Computed values

With rev-vdW-DF2//r2SCAN+rVV10, we obtain for H2O adsorbed on a full inhibitor layer of butylphosphonic acid (bound by BuPO3H2 → PC4H10O3* + ½ H2; 5.6 per nm²) on bare TiN(100) (1.78 nm² cell) (remark: r2SCAN+rVV10 missed its lab check on layers' densities and losses; its electronic state is in doubt) a molecular adsorption energy (negative if bound) of -0.12 eV.

With r2SCAN+rVV10, we obtain for WF6 adsorbed on a full inhibitor layer of butanethiol (bound by BuSH → C4H9S* + ½ H2; 6.1 per nm²) on bare W(110) slab (1.48 nm² cell) (remark: not checked against measurements; the adsorbed precursor is ionized, so this holds only at about one per cell) a molecular adsorption energy (negative if bound) of -0.91 eV.

Calculations on (cyclopentadienyl)trimethoxohafnium adsorbed on a full inhibitor layer of aniline (bound by aniline + OH* → C6H6N* + H2O; 4.2 per nm²), less one molecule per cell, on amorphous HfO₂ film surface with an areal OH density of 6.7/nm² (1.19 nm² cell) with ωB97M-V//r2SCAN+rVV10 (remark: not checked against measurements; it binds more strongly between the inhibitors; one patch of a glass that a learned potential made) yield a molecular adsorption energy (negative if bound) of -1.13 eV.

With rev-vdW-DF2//r2SCAN+rVV10, we obtain for (cyclopentadienyl)tris(dimethylamido)hafnium adsorbed on NH₂-covered SiO₂(101) in the α-cristobalite phase with an areal density of 4.9 NH₂/nm² (1.63 nm² cell) (remark: not checked against measurements; the slab has a lower form; the surface is metastable, as it has a lower form) a molecular adsorption energy (negative if bound) of -0.77 eV.